First-principles data

crystal, space group, functional, formation energy [eV per atom]
LiCu₆Zn₃, "P2₁/m, #11", DFT-r2SCAN, -0.1